According to RPBE on r2SCAN geometries, Ni diffusing by the vacancy mechanism in titanium disilicide (space group Cmcm) (on Si's site, paired with a vacancy of Si, axes a < c < b) (remark: the same calculation in r2SCAN missed its lab check) has a diffusion activation energy at constant vacancy concentration of 1.47 eV.
At the r2SCAN + Landauer transport level, the Σ67 (337)[1-10] symmetric tilt grain boundary in rock-salt HfN (remark: this method missed its lab check on pure metals' clean boundaries; may not be converged) shows a specific resistance of 2.25 fΩ m², an electron reflection coefficient R (mean) of 72.0 % and a ballistic Landauer conductance per unit area of 0.3205 ×10¹⁵ S/m².
According to LAK on r2SCAN geometries, Te-doped AlSb (F-43m, 2.7×10²⁰ cm⁻³, 1.56% of Sb sites substituted) (periodic array of neutral dopants, at the undoped r2SCAN+rVV10 lattice, no spin-orbit coupling) (remark: not checked against measurements) has a height of the Fermi level above the conduction band bottom of 0.109 eV.
At the LDA level, Hf₀.₅Zr₀.₅O₂:Ti (Pca2₁, Ti on 12.5% of cation sites) ((001) film at -2% biaxial strain, one quasi-random Hf14Zr14Ti4O64 cell, single domain, axis 1 the long one and 3 along the polarization as counted from fluorite) (remark: not checked against measurements) shows an e33 of -0.94 C/m², an e31 of -0.91 C/m², an e32 of -1.78 C/m², an e15 of -0.08 C/m² and an e24 of 1.00 C/m².
According to r2SCAN, dissolved Rh in Ni3Si (space group Pm-3m) (rich limits set by the pure elements or spontaneous vacancies, ignoring other compounds) (remark: not checked against measurements) has a Q_int (equilibrium, Ni-rich, from the most stable site) of 4.91 eV and a Q_int (equilibrium, Si-rich, from the most stable site) of 5.49 eV.
At the r2SCAN level, a Zn atom (bonded to 5 O; to 3 O without the defect; 3.83 Å from the defect) at an O vacancy (charge 0; the missing O was bonded to 2 In and 1 Ga; nearest metals Ga at 1.5 Å, In at 1.7 Å, In at 2.2 Å, Ga at 3.3 Å and Ga at 3.5 Å) in amorphous mixed oxide of indium, gallium and zinc in the atomic proportions 1:1:2 (remark: such values missed their lab check; a learned potential made the glass) shows a zinc-67 quadrupolar coupling C_Q of 25.9 MHz and an asymmetry parameter of the nuclear quadrupole interaction of 0.78.
At the HSE06 level, the O_P–Zn_Ga pair in zincblende gallium phosphide (space group F4̄3m) (charge -1, spin 1/2, about Cs symmetry, nucleus: P with 4 Ga at 2.36 to 2.37 Å, 6.0 Å from the atom with the most spin, mean of 2 alike) (remark: this charge is never the stable one) shows an atomic spin population (Voronoi partitioning) of 0.018 electrons, a N_s↑ − N_s↓ in the atom's PAW sphere of 0.003 electrons and a p contribution to the site's PAW-sphere spin magnetisation of 0.008 electrons.
According to r2SCAN-D4/SMD//B3LYP-D4, the oxidative attack of H₂O₂ on the Si–Si bond of Si(SiH₃)F₂–SiH₃ (a cluster representing silicon) in water (4 further explicit waters, etchant at 1 mol/L, multistep oxidation) (remark: this method missed its lab check; the change with temperature is unreliable) has a log10 of the Eyring rate constant per bond (s⁻¹) at 80 °C and 1 M etchant of 7.9.